formula & system & functional & remark & result \\
\hline
gas-phase oxidative addition of HBr to W(CO)$_{5}$ to form WHBr(CO)$_{5}$ & - & r2SCAN-D4//ωB97X-D3(BJ) & the same calculation in ωB97M-V missed its lab check on activation energies; part of the path wasn't followed, so the barrier may be higher & H(TS) − ΣH(isolated starting reactants) at 298 K for step 1 of 2 on the singlet path -58.0 kJ/mol \\
gas-phase ligand exchange Ru(Me-amd)2(CO)2 + AlCl3 → Ru(Me-amd)Cl(CO)2 + Al(Me-amd)Cl2 & Me-amd: N,N'-dimethylacetamidinate & PBE0-D3(BJ)//ωB97X-D3(BJ) & not checked against measurements & H(TS) − ΣH(isolated starting reactants) at 298 K for step 1 of 2 on the singlet path -140.8 kJ/mol \\
the gas-phase silylation Rh(hfac)(CO)2 + SiHCl3 → Rh(SiCl3)(CO)2 + Hhfac & Hhfac: hexafluoroacetylacetone (enol), hfac: hexafluoroacetylacetonate & r2SCAN-D4//ωB97X-D3(BJ) & not checked against measurements & H(TS) − ΣH(isolated starting reactants) at 298 K for step 1 of 2 on the singlet path 49.6 kJ/mol \\
gas-phase ligand exchange Ru(EtCp)(dmpd) + AlCl3 → Ru(dmpd)Cl + Al(EtCp)Cl2 & dmpd: 2,4-dimethylpentadienyl & ωB97M-V//ωB97X-D3(BJ) & not checked against measurements; a lower saddle may exist & H(TS) − ΣH(isolated starting reactants) at 298 K for step 1 of 2 on the singlet path 37.9 kJ/mol \\
gas-phase ligand exchange Co(EtCp)2 + AlH3 → CoH(EtCp) + AlH2(EtCp) & - & r2SCAN-D4//ωB97X-D3(BJ) & not checked against measurements & H(TS) − H(separated reactants) at 298 K, doublet path, step 2 of 2 -46.3 kJ/mol \\
gas-phase silylation Pt(CH3)3Cp + SiH4 → Pt(SiH3)(CH3)2Cp + CH4 & - & ωB97M-V//ωB97X-D3(BJ) & not checked against measurements; part of the path wasn't followed, so the barrier may be higher; a lower saddle may exist; one step's saddle wasn't found in DFT & H(TS) − ΣH(isolated starting reactants) at 298 K for step 1 of 2 on the singlet path 146.4 kJ/mol \\
the gas-phase ligand exchange Cu(P(CH3)3)Cp + Al(CH3)3 → Cu(P(CH3)3)(CH3) + Al(CH3)2Cp & - & ωB97M-V//ωB97X-D3(BJ) & not checked against measurements & H(TS) − ΣH(isolated starting reactants) at 298 K for step 1 of 2 on the singlet path -33.7 kJ/mol \\
gas-phase conversion of Pt(OH)F$_{5}$ to Pt(OH)$_{2}$F$_{4}$ via protonolysis by H$_{2}$O with release of HF & - & PW6B95-D3(BJ)//ωB97X-D3(BJ) & the same calculation in ωB97M-V missed its lab check on activation energies; strong spin-orbit coupling is left out & enthalpy of the transition state at 298 K relative to the separated reactants for step 2 of 2 on the triplet pathway 42.5 kJ/mol \\
gas-phase ligand exchange Sc(MeCp)3 + Al(CH3)3 → Sc(MeCp)2(CH3) + Al(MeCp)(CH3)2 & - & r2SCAN-D4//ωB97X-D3(BJ) & not checked against measurements & H(TS) − ΣH(isolated starting reactants) at 298 K for step 1 of 2 on the singlet path 0.0 kJ/mol \\
the gas-phase ligand exchange WO(CH3)3F + Al(CH3)3 → WO(CH3)4 + Al(CH3)2F & - & r2SCAN-D4//ωB97X-D3(BJ) & not checked against measurements; a lower saddle may exist & H(TS) − ΣH(isolated starting reactants) at 298 K for step 2 of 2 on the singlet path -9.3 kJ/mol \\
vapor-phase reaction of Pt(CH$_{2}$CHCH$_{2}$)$_{2}$ with SiH$_{3}$N(CH$_{3}$)$_{2}$ to form Pt(CH$_{2}$CHCH$_{2}$)(N(CH$_{3}$)$_{2}$) and SiH$_{3}$CH$_{2}$CHCH$_{2}$ & - & PBE0-D3(BJ)//ωB97X-D3(BJ) & not checked against measurements & H(TS) − ΣH(isolated starting reactants) at 298 K for step 2 of 2 on the singlet path 87.9 kJ/mol \\
ligand exchange Nb(N(CH$_{3}$)$_{2}$)5 + BH$_{3}$ → NbH(N(CH$_{3}$)$_{2}$)4 + BH$_{2}$N(CH$_{3}$)$_{2}$ in the gas phase & - & PBE0-D3(BJ)//ωB97X-D3(BJ) & not checked against measurements & H(TS) − ΣH(isolated starting reactants) at 298 K for step 2 of 2 on the singlet path -127.8 kJ/mol \\
gas-phase ligand exchange Sc(Me-amd)Cp2 + Si2H6 → ScHCp2 + CH3NC(CH3)N(CH3)SiH2SiH3 & Me-amd: N,N'-dimethylacetamidinate & PBE0-D3(BJ)//ωB97X-D3(BJ) & not checked against measurements & H(TS) − ΣH(isolated starting reactants) at 298 K for step 2 of 2 on the singlet path 48.9 kJ/mol \\
gas-phase silylation Mo(CH2CHCH2)Cp(CO)2 + SiHCl3 → Mo(SiCl3)Cp(CO)2 + CH3CHCH2 & - & ωB97M-V//ωB97X-D3(BJ) & not checked against measurements; DFT didn't confirm the whole path; part of the path wasn't followed, so the barrier may be higher & enthalpy of the singlet transition state relative to the separated reactants at 298 K 74.0 kJ/mol \\